| formula | case | theory | remark | initial-state O 1s binding-energy shift (relative to its element's mean in the defect-free film) [eV] | initial-state O 1s binding-energy shift (relative to the same atom without the defect) [eV] |
|---|---|---|---|---|---|
| amorphous phase of InGaZnO₄ (3 K/ps quench) | O atom (bonded to 2 In and 1 Ga; 2.44 Å from the defect) at an O vacancy holding two H (charge +2; as one H on metal and a hydroxyl; the missing O was bonded to 3 In and 1 Zn; nearest metals In at 2.1 Å, In at 2.1 Å, In at 2.6 Å, Zn at 2.7 Å and Ga at 3.2 Å) | DFT-r2SCAN | not checked against measurements; a learned potential made the glass; without the cell's charged background, about 0.2 eV higher per unit of positive charge; with the core hole its sign may differ | 0.18 | 0.64 |
| amorphous mixed oxide of indium, gallium and zinc in the atomic proportions 4:1:1 | O atom (neighbours Ga at 1.94 Å (which has 4 O), Ga at 1.98 Å (3 O), In at 2.23 Å (6 O), In at 2.41 Å (5 O); 1.71 Å from the defect) at an O vacancy (charge 0; the missing O was bonded to 1 In and 2 Ga; nearest metals Ga at 1.4 Å, In at 1.9 Å, Ga at 2.0 Å, In at 3.5 Å and In at 3.6 Å) | DFT-r2SCAN | not checked against measurements; a learned potential made the glass; with the core hole its sign may differ | 1.01 | 0.81 |
| amorphous-phase In₂O₃ | O atom (bonded to 4 In; 2.98 Å from the defect) (the lower in shift of 2 such) at an O vacancy holding one H (charge +1; as H on metal; the missing O was bonded to 3 In; nearest metals In at 2.3 Å, In at 2.7 Å, In at 2.8 Å, In at 2.8 Å and In at 3.6 Å) | DFT-r2SCAN | not checked against measurements; a learned potential made the glass; without the cell's charged background, about 0.2 eV higher per unit of positive charge; with the core hole its sign may differ | 0.04 | -0.04 |
| amorphous In-Zn oxide (In:Zn = 1:3) | O atom (bonded to 3 In and 1 Zn; 2.77 Å from the defect) at interstitial H (charge +1; as a hydroxyl; nearest metals Zn at 2.4 Å, Zn at 2.5 Å, Zn at 2.5 Å, Zn at 2.5 Å and In at 2.6 Å) | DFT-r2SCAN | not checked against measurements; a learned potential made the glass; without the cell's charged background, about 0.2 eV higher per unit of positive charge; with the core hole its sign may differ | 0.09 | 0.18 |
| amorphous InGaO_x (In/Ga = 1/1) | O atom (bonded to 1 In and 2 Ga; 3.12 Å from the defect) at interstitial H (charge -1; as H on metal; nearest metals Ga at 1.5 Å, In at 1.9 Å, In at 3.1 Å, Ga at 3.2 Å and Ga at 3.2 Å) | DFT-r2SCAN | not checked against measurements; a learned potential made the glass; usually not the lowest form at this charge; without the cell's charged background, about 0.2 eV higher per unit of positive charge; with the core hole its sign may differ | 0.50 | 0.08 |
| amorphous mixed oxide of indium, gallium and zinc in the atomic proportions 1:3:2 | O atom (bonded to 2 Ga and 1 Zn; 2.62 Å from the defect) at an O vacancy holding one H (charge -1; as H on metal; the missing O was bonded to 2 Ga and 1 Zn; nearest metals Zn at 1.2 Å, Ga at 1.8 Å, Ga at 2.2 Å, Zn at 3.1 Å and Zn at 3.6 Å) | DFT-r2SCAN | not checked against measurements; a learned potential made the glass; metals trap two of the electrons, and in HSE06 such forms are almost never as stable as charge +1; includes a lasting rearrangement of the glass; without the cell's charged background, about 0.2 eV higher per unit of positive charge; with the core hole its sign may differ | -0.06 | 0.17 |
| amorphous mixed oxide of indium, gallium and zinc in the atomic proportions 5:1:3 | O atom (bonded to 3 In and 1 Zn; 3.53 Å from the defect) at an O vacancy holding two H (charge +2; as one H on metal and a hydroxyl; the missing O was bonded to 2 In and 1 Zn; nearest metals In at 2.0 Å, In at 2.1 Å, Zn at 2.3 Å, In at 3.2 Å and Zn at 3.3 Å) | DFT-r2SCAN | not checked against measurements; a learned potential made the glass; without the cell's charged background, about 0.2 eV higher per unit of positive charge; with the core hole its sign may differ | -0.08 | -0.01 |
| amorphous In-Ga-Zn oxide (In:Ga:Zn = 5:1:6) | O atom (bonded to 2 In and 2 Zn; 3.75 Å from the defect) at an O vacancy (charge 0; the missing O was bonded to 1 In and 3 Zn; nearest metals In at 1.5 Å, Zn at 1.8 Å, Zn at 1.9 Å, Zn at 2.6 Å and Zn at 3.0 Å) | DFT-r2SCAN | not checked against measurements; a learned potential made the glass; with the core hole its sign may differ | -0.01 | 0.03 |
| amorphous mixed oxide of indium, gallium and zinc in the atomic proportions 1:1:4 | O atom (bonded to 1 In and 3 Zn; 3.14 Å from the defect) at interstitial H (charge +1; as a hydroxyl; nearest metals Zn at 2.4 Å, Ga at 2.5 Å, Zn at 2.7 Å, Zn at 2.7 Å and Zn at 2.7 Å) | DFT-r2SCAN | not checked against measurements; a learned potential made the glass; includes a lasting rearrangement of the glass; without the cell's charged background, about 0.2 eV higher per unit of positive charge; with the core hole its sign may differ | 0.17 | -0.15 |
| amorphous mixed oxide of indium, gallium and zinc in the atomic proportions 3:1:2 | O atom (bonded to 3 In and 1 Zn; 3.05 Å from the defect) at an O vacancy holding two H (charge 0; as two H on metals; the missing O was bonded to 1 In, 1 Ga and 2 Zn; nearest metals Zn at 1.9 Å, Ga at 1.9 Å, Zn at 2.2 Å, In at 2.8 Å and Ga at 3.4 Å) | DFT-r2SCAN | not checked against measurements; a learned potential made the glass; with the core hole its sign may differ | 0.00 | -0.10 |
| amorphous mixed oxide of indium, gallium and zinc in the atomic proportions 1:1:2 | O atom (neighbours Zn at 1.83 Å (which has 3 O), Ga at 1.85 Å (4 O), Zn at 1.95 Å (5 O); 3.48 Å from the defect) at an O vacancy (charge +2; the missing O was bonded to 1 Ga and 2 Zn; nearest metals Zn at 2.4 Å, Zn at 2.5 Å, Ga at 3.0 Å, Zn at 3.6 Å and Zn at 3.6 Å) | DFT-r2SCAN | not checked against measurements; a learned potential made the glass; without the cell's charged background, about 0.2 eV higher per unit of positive charge; with the core hole its sign may differ | -0.10 | 0.49 |
| amorphous GaZnO_x (Ga/Zn = 1/1) | O atom (bonded to 1 Ga and 3 Zn; 3.55 Å from the defect) at interstitial H (charge -1; as H on metal; nearest metals Zn at 1.7 Å, Zn at 1.9 Å, Zn at 2.3 Å, Zn at 2.8 Å and Zn at 3.0 Å) | DFT-r2SCAN | not checked against measurements; a learned potential made the glass; usually not the lowest form at this charge; includes a lasting rearrangement of the glass; without the cell's charged background, about 0.2 eV higher per unit of positive charge; with the core hole its sign may differ | 0.32 | 0.04 |